Computed values

hydroxylated monoclinic ZrO₂(-111) with 2.3 terminal OH, 2.3 bridging OH and 2.3 H₂O per nm², etch step *Zr + *OH + HF(g) + NH3(g) → *Zr-F + H2O(g) + NH3(g) (HF turning OH into H2O, with NH3 as the proton's relay), simulation box with 1.33 nm² in-plane area
functional: rev-vdW-DF2//r²SCAN+rVV10
remark: not checked against measurements; a better way to the gas may need less; the product is barely a minimum
desorption energy of both gaseous products: 1.69 eV

hydroxylated (1-102) surface of α-Al₂O₃, with terminal and bridging OH at 4.1 and 4.1 nm⁻² respectively, etch step *Al + *OH + HF(g) + NH3(g) → *Al-F + H2O(g) + NH3(g) (HF turning OH into H2O, with NH3 as the proton's relay), simulation box with 1.22 nm² in-plane area
functional: RPBE//r²SCAN+rVV10
remark: not checked against measurements; a better way to the gas may need less
desorption energy of both gaseous products: 1.60 eV